Task: estimate the MACE-MPA-0 (machine-learned potential) result for SrPtTeO6 (P312) (remark: without LO-TO splitting).
Answer: ω$_{max}$(Γ) 610 cm-1

Q: What does DFT (PBEsol) give for ZnMg$_2$Ba$_3$ (P4/mmm) (remark: without LO-TO splitting)?
A: The ω$_{max}$(Γ) is 157 cm-1.

Q: What does DFT (PBEsol) give for In$_2$Tl$_3$I$_5$ (C2/m) (remark: without LO-TO splitting)?
A: The ω$_{max}$(Γ) is 77 cm-1.

Task: estimate the PET-OMat-S (machine-learned potential) result for Au2Zn2In (P4/mbm) (remark: without LO-TO splitting).
Answer: ω$_{max}$(Γ) 164 cm-1

Task: estimate the MACE-MPA-0 (machine-learned potential) result for Zn$_2$Pd$_2$Zr (P4/mbm) (remark: without LO-TO splitting).
Answer: ω$_{max}$(Γ) 232 cm-1

Q: What does SevenNet-0 (machine-learned potential) give for Ti$_5$MgN$_6$ (C2/m) (remark: without LO-TO splitting)?
A: The ω$_{max}$(Γ) is 546 cm-1.

Task: estimate the PET-OMAD-S (machine-learned potential) result for NbTa$_2$HfC$_4$ (R3m) (remark: without LO-TO splitting).
Answer: ω$_{max}$(Γ) 694 cm-1

Task: estimate the PET-OMAD-S (machine-learned potential) result for Ga$_2$InZnBa (Imm2) (remark: without LO-TO splitting).
Answer: ω$_{max}$(Γ) 185 cm-1

Q: What does DFT (PBEsol) give for MoW$_2$Ta$_3$ (P4/mmm) (remark: without LO-TO splitting)?
A: The ω$_{max}$(Γ) is 230 cm-1.

Task: estimate the DFT (PBEsol) result for BaAs2Te2Se6 (P-1) (remark: without LO-TO splitting).
Answer: ω$_{max}$(Γ) 259 cm-1

Task: estimate the PET-OMAD-S (machine-learned potential) result for Cs2BaSn2S4 (C2/m) (remark: without LO-TO splitting).
Answer: ω$_{max}$(Γ) 280 cm-1

Task: estimate the DFT (PBEsol) result for SnGe$_4$S$_2$Te$_3$ (R3m) (remark: without LO-TO splitting).
Answer: ω$_{max}$(Γ) 231 cm-1

Task: estimate the PET-OMat-S (machine-learned potential) result for Ni$_2$ZrGe$_3$ (I4/mmm) (remark: without LO-TO splitting).
Answer: ω$_{max}$(Γ) 334 cm-1

Task: estimate the DFT (PBEsol) result for Sn$_2$AuSb (R-3m) (remark: without LO-TO splitting).
Answer: ω$_{max}$(Γ) 121 cm-1

Task: estimate the DFT (PBEsol) result for SnGa$_5$Ti$_4$ (P4/m) (remark: without LO-TO splitting).
Answer: ω$_{max}$(Γ) 279 cm-1

Q: What does PET-OMAD-S (machine-learned potential) give for SrCaAg2As2 (P-3m1) (remark: without LO-TO splitting)?
A: The ω$_{max}$(Γ) is 201 cm-1.